DFT results

Q: What does r2SCAN give for Cu substituting for Co at the coincidence interface of Si-terminated CoSi2(111) with Ti(0001) (1 solute per 0.86 nm², 7:12 surface unit cell match, twist angle 10.9°, Ti strain -2.2% and -2.2%) (remark: this method missed its lab check; an idealized interface, with no sites tried inside the Ti; the partner has distorted; the fracture surfaces are metastable; the host has moments that may be an artifact; the interface was relaxed in a higher electronic state; the conductor would break within itself first)?
A: The Rice-Wang embrittlement energy per solute atom, signed negative for embrittlers and positive for cohesion enhancers, solute ending up on the Ti fracture surface is 0.72 eV and the change in work of separation per area for cleavage that leaves the solute on titanium is 0.13 J m⁻².

Task: estimate the PBEsol result for interstitial O at the (011) twin boundary in MnP-type NiSi (one solute atom per 0.66 nm²) (remark: not checked against measurements).
Answer: effect of solute on work of separation, per solute atom, Rice-Wang (positive = cohesion-enhancing, negative = embrittling), ground-state solute site on either fracture surface -2.74 eV

Task: estimate the PBEsol result for C segregant at the Ta-terminated Ir(111)/WC-type TaN(0001) coincidence interface (interfacial solute density of one atom per 1.02 nm², 16:13 surface cells in coincidence at 13.9°, TaN side strained by 2.7% and 2.7%) (remark: the same calculation in r2SCAN missed its lab check; an idealized interface, with no sites tried inside the TaN; the conductor would break within itself first).
Answer: change in ideal work of separation per segregant atom, Rice-Wang thermodynamic model, segregant on the TaN fracture surface (negative if embrittling) -0.79 eV

Q: What does r2SCAN give for interstitial N at the Σ5 (310)[001] symmetric tilt grain boundary in fluorite NiSi2 (one solute atom per 0.92 nm²) (remark: not checked against measurements; the fracture surfaces are metastable; the cut leaves faces that lie above the crystal's plain ones)?
A: The effect of solute on work of separation, per solute atom, Rice-Wang (positive = cohesion-enhancing, negative = embrittling), ground-state solute site on either fracture surface is -0.70 eV, the change in ideal work of separation per area, solute in its most stable free-surface site on either side is -0.12 J m⁻² and the FS segregation energy of the solute from an interstitial site in bulk NiSi2, minimum-energy site on either fracture surface (negative = bound) is -2.50 eV.

Task: estimate the r2SCAN result for Si substituting for Sc at the coincidence interface of Al3Sc(111) with N-terminated TiN(111) (one solute atom per 0.87 nm², matched at 1:4 surface cells, rotated by 0°, TiN strained by -3.4% and -3.4%) (remark: this method missed its lab check; an idealized interface, with no sites tried inside the TiN; the conductor would break within itself first).
Answer: change in ideal work of separation per segregant atom, Rice-Wang thermodynamic model, segregant on the Al3Sc fracture surface (negative if embrittling) -0.19 eV and change in interfacial work of separation ΔW_sep per area, solute on the Al3Sc side after fracture -0.04 J m⁻²

Task: estimate the RPBE result for C at the Σ13 (31-40)[0001] STGB in hcp Ru (1 solute atom per 0.83 nm²) (remark: only its sign in r2SCAN was checked against measurements; the host has moments that may be an artifact).
Answer: Rice-Wang change in work of separation per solute atom, solute left in its as-cleaved position (negative if embrittling) -0.12 eV

Q: What does r2SCAN give for Si on the Cu site at the (112)[1-10] symmetric tilt grain boundary in θ-CuAl2 (1 solute atom per 0.83 nm²) (remark: not checked against measurements; the fracture surfaces are metastable)?
A: The Rice-Wang change in work of separation per solute atom, solute left in its as-cleaved position (negative if embrittling) is -0.44 eV, the ΔW_sep (solute at its as-cleaved surface site) is -0.09 J m⁻² and the surface segregation energy from a substitutional site in bulk CuAl2, solute left at its as-cleaved site (negative if bound) is -0.24 eV.

Task: estimate the PBEsol result for the Cl_Ni substitutional defect at the NiAl(110)/Ru(0001) coincidence-lattice interface (1 solute per 0.93 nm², 8:15 surface unit cell match, twist angle 30°, Ru strain -0.2% and -2.2%) (remark: the same calculation in r2SCAN missed its lab check; an idealized interface, with no sites tried inside the Ru; the conductor would break within itself first).
Answer: Rice-Wang embrittlement energy per solute atom, signed negative for embrittlers and positive for cohesion enhancers, solute ending up on the Ru fracture surface -2.79 eV

Q: What does RPBE give for P at the coincidence interface of Mo(110) with N-terminated TiN(111) (one solute atom per 0.98 nm², matched at 14:13 surface cells, rotated by 0.8°, TiN strained by 0.2% and -2.7%) (remark: the same calculation in r2SCAN missed its lab check; an idealized interface, with no sites tried inside the TiN; the fracture surfaces are metastable)?
A: The change in ideal work of separation per segregant atom, Rice-Wang thermodynamic model, segregant on the TiN fracture surface (negative if embrittling) is -1.59 eV.

Q: What does RPBE+D4 give for Cl impurity at the coincidence-matched Cu(111)/bilayer-graphene heterointerface (solute coverage of one atom per 0.66 nm², surface unit cells matched 12:13, relative rotation 16.1°, -1.5% and -1.5% strain on graphene) (remark: the same calculation in r2SCAN missed its lab check; an idealized interface, with no sites tried inside the graphene)?
A: The change in work of separation per solute atom (Rice-Wang model, solute left on the graphene surface, negative for embrittlement) is 0.97 eV.

Q: What does r2SCAN+rVV10 give for Cu impurity at the coincidence-matched Ru(0001)/bilayer-graphene heterointerface (solute coverage of one atom per 0.82 nm², surface unit cells matched 13:16, relative rotation 13.9°, -1% and -1% strain on graphene) (remark: the same calculation in r2SCAN missed its lab check; an idealized interface, with no sites tried inside the graphene)?
A: The Rice-Wang embrittlement energy per solute atom, signed negative for embrittlers and positive for cohesion enhancers, solute ending up on the Ru fracture surface is -0.01 eV and the change in work of separation per area for cleavage that leaves the solute on ruthenium is 0.00 J m⁻².

Q: What does RPBE give for W substituting for Ir at the Σ5 (310)[001] symmetric tilt grain boundary in IrAl with the CsCl structure (1 solute atom per 0.85 nm²) (remark: not checked against measurements)?
A: The Rice-Wang change in work of separation per solute atom, solute left in its as-cleaved position (negative if embrittling) is 1.30 eV.

Q: What does PBEsol give for Ag substituting for Ni at the Σ5 (310)[001] symmetric tilt grain boundary in CsCl-type NiAl (one solute atom per 0.78 nm²) (remark: not checked against measurements)?
A: The effect of solute on work of separation, per solute atom, Rice-Wang (positive = cohesion-enhancing, negative = embrittling), ground-state solute site on either fracture surface is -1.11 eV.

Task: estimate the RPBE result for S at the Σ9 (114)[1-10] symmetric tilt grain boundary in fcc Cu (one solute atom per 1.08 nm²) (remark: only its sign in r2SCAN was checked against measurements).
Answer: Rice-Wang change in work of separation per solute atom, solute left in its as-cleaved position (negative if embrittling) -1.17 eV

Task: estimate the r2SCAN result for boron at the [1-10] tilt Σ3 (111) symmetric coincidence-site-lattice grain boundary in BCC W (1 solute atom per 0.70 nm²) (remark: only its sign was checked against measurements).
Answer: effect of solute on work of separation, per solute atom, Rice-Wang (positive = cohesion-enhancing, negative = embrittling), ground-state solute site on either fracture surface 1.15 eV and change in ideal work of separation per area, solute in its most stable free-surface site on either side 0.26 J m⁻²

Task: estimate the PBEsol result for fluorine at the coincidence-lattice interface between the (110) face of Mo and the (0001) face of Ru (1 solute per 1.05 nm², 15:16 surface unit cell match, twist angle 24.7°, Ru strain 3% and 0.9%) (remark: the same calculation in r2SCAN missed its lab check; an idealized interface, with no sites tried inside the Ru).
Answer: Rice-Wang embrittlement energy per solute atom, signed negative for embrittlers and positive for cohesion enhancers, solute ending up on the Ru fracture surface -2.98 eV

Q: What does PBEsol give for Co substituting for Al at the Σ5 (310)[001] symmetric tilt grain boundary in RuAl with the CsCl structure (1 solute atom per 0.84 nm²) (remark: not checked against measurements; the host has moments that may be an artifact)?
A: The effect of solute on work of separation, per solute atom, Rice-Wang (positive = cohesion-enhancing, negative = embrittling), ground-state solute site on either fracture surface is 0.45 eV.

Task: estimate the PBEsol result for Ge at the Cu(111)/β-Si3N4(0001) coincidence interface (interfacial solute density of one atom per 0.50 nm², 9:1 surface cells in coincidence at 0°, Si3N4 side strained by -0.3% and -0.3%) (remark: the same calculation in r2SCAN missed its lab check; an idealized interface, with no sites tried inside the Si3N4; the conductor would break within itself first; the fracture surfaces are metastable).
Answer: Rice-Wang embrittlement energy per solute atom, signed negative for embrittlers and positive for cohesion enhancers, solute ending up on the Cu fracture surface -0.61 eV

Task: estimate the PBEsol result for Cl-for-Si substitution at the CSL interface of tetragonal MoSi2(110) and TiN(111) (Ti-terminated) (interfacial solute density of one atom per 0.71 nm², 4:9 surface cells in coincidence at 0.1°, TiN side strained by 0.9% and 0.6%) (remark: the same calculation in r2SCAN missed its lab check; an idealized interface, with no sites tried inside the TiN; the conductor would break within itself first).
Answer: change in ideal work of separation per segregant atom, Rice-Wang thermodynamic model, segregant on the MoSi2 fracture surface (negative if embrittling) -2.69 eV

Q: What does RPBE give for N at the Ir(111)/β-Si3N4(0001) coincidence interface (interfacial solute density of one atom per 1.60 nm², 25:3 surface cells in coincidence at 30°, Si3N4 side strained by 3.2% and 3.2%) (remark: the same calculation in r2SCAN missed its lab check; an idealized interface, with no sites tried inside the Si3N4)?
A: The Rice-Wang embrittlement energy per solute atom, signed negative for embrittlers and positive for cohesion enhancers, solute ending up on the Ir fracture surface is -0.77 eV.

Q: What does r2SCAN give for ruthenium at the coincidence-lattice interface of copper (111) with the titanium-terminated (111) face of TiN (interfacial solute density of one atom per 0.66 nm², 4:3 surface cells in coincidence at 30°, TiN side strained by -2.4% and -2.4%) (remark: this method missed its lab check; an idealized interface, with no sites tried inside the TiN; the conductor would break within itself first)?
A: The change in ideal work of separation per segregant atom, Rice-Wang thermodynamic model, segregant on the TiN fracture surface (negative if embrittling) is 0.25 eV and the change in interfacial work of separation ΔW_sep per area, solute on the TiN side after fracture is 0.06 J m⁻².

Q: What does RPBE give for Ta at the bcc Mo Σ5 (310)[001] symmetric tilt GB (1 solute atom per 0.78 nm²) (remark: only its sign in r2SCAN was checked against measurements)?
A: The effect of solute on work of separation, per solute atom, Rice-Wang (positive = cohesion-enhancing, negative = embrittling), ground-state solute site on either fracture surface is -0.01 eV.

Q: What does PBEsol give for Ru segregated at the Σ3 (111)[1-10] symmetric tilt grain boundary in fcc Rh (1 solute atom per 0.75 nm²) (remark: only its sign in r2SCAN was checked against measurements)?
A: The effect of solute on work of separation, per solute atom, Rice-Wang (positive = cohesion-enhancing, negative = embrittling), ground-state solute site on either fracture surface is -0.07 eV.

Task: estimate the RPBE result for S solute at the Ir(111)∥bcc-Ta(110) CSL interface (1 solute per 0.77 nm², 6:5 surface unit cell match, twist angle 19.5°, Ta strain 0.8% and -1.3%) (remark: the same calculation in r2SCAN missed its lab check; an idealized interface, with no sites tried inside the Ta; the conductor would break within itself first).
Answer: Rice-Wang embrittlement energy per solute atom, signed negative for embrittlers and positive for cohesion enhancers, solute ending up on the Ir fracture surface -3.29 eV